Computed values

Compound, System, Method, Remark, Result
the reaction CH2CNC* → CH2C* + CN* on Al-terminated RuAl(100), -, harmonic transition-state theory on RPBE//rev-vdW-DF2, -, "log10 of the forward rate constant in s⁻¹ (200 °C) -3.4; log10 of the forward rate constant in s⁻¹ (300 °C) -0.8; log10 of the forward rate constant in s⁻¹ (400 °C) 1.1; log10 of the backward rate constant in s⁻¹ (300 °C, per site at unit coverages) -3.9"
gas-phase reaction Rh(acnac)3 + H2 → RhH(acnac)2 + Hacnac, acnac: 4-methylamino-3-penten-2-onato, ωB97M-V//PBE0-D3(BJ), not checked against measurements; oxidative addition wasn't searched, "activation enthalpy at 298 K (one step, from separated reactants) 178.5 kJ/mol; Gibbs energy of activation at 298 K and 1 bar (one step, from separated reactants) 208 kJ/mol; Gibbs energy of activation at 500 K and 1 bar (one step, from separated reactants) 229 kJ/mol; Gibbs energy of activation at 700 K and 1 bar (one step, from separated reactants) 250 kJ/mol"
the gas-phase dissociation CF3OCH3⁺ → CF3O + CH3⁺, parent molecule: methyl trifluoromethyl ether, ωB97M-V//ωB97X-D3(BJ), not checked against measurements, dissociation energy at 0 K 2.51 eV
bond scission of adsorbed CH3CH2CHCH2 that gives CH3CHCHCH2* and H* on iridium (111), -, r²SCAN+rVV10//rev-vdW-DF2, not checked against measurements, reaction energy (each species adsorbed separately) -0.65 eV
reaction Mo(N(CH3)2)(NH2)* + H* → Mo(NH2)* + HN(CH3)2* on Mo/N-terminated β-Mo2N(001), -, harmonic transition-state theory on RPBE//rev-vdW-DF2, "the saddle is only one stage's, and another may be higher; DFT didn't follow the whole path", "log10 of the forward rate constant in s⁻¹ (200 °C, per site at unit coverages) -4.6; log10 of the forward rate constant in s⁻¹ (300 °C, per site at unit coverages) -1.4; log10 of the forward rate constant in s⁻¹ (400 °C, per site at unit coverages) 0.9; log10 of the backward rate constant in s⁻¹ (300 °C, per site at unit coverages) 8.2"
SiHOCH(CH2N(CH3)2)(CH3)* + H* formation from SiH2OCH(CH2N(CH3)2)(CH3)* on a (111)-oriented Cu surface, -, harmonic transition-state theory on r²SCAN+rVV10//rev-vdW-DF2, the same calculation in rev-vdW-DF2 missed its lab check on barriers, "log10 of the forward rate constant in s⁻¹ (200 °C) 11.8; log10 of the forward rate constant in s⁻¹ (300 °C) 12.1; log10 of the forward rate constant in s⁻¹ (400 °C) 12.3; log10 of the backward rate constant in s⁻¹ (300 °C, per site at unit coverages) 11.0"
single gas-phase pair of neutral Ga and Hf atoms, "lowest electronic state found, head-on collision, by centre-of-mass energy", scalar-relativistic PBE0, "not checked against measurements; lacks spin-orbit coupling, which matters here", distance of closest approach (at 1 eV) 2.013 Å; distance of closest approach (at 3 eV) 1.878 Å; distance of closest approach (at 10 eV) 1.641 Å; distance of closest approach (at 30 eV) 1.389 Å; distance of closest approach (at 100 eV) 1.113 Å
the reactant complex of the gas-phase ligand exchange RhF6 + Si2H6 → RhHF5 + SiH3SiH2F, quartet, r²SCAN-D4//ωB97X-D3(BJ), not checked against measurements, enthalpy at 298 K relative to the separated reactants -157.5 kJ/mol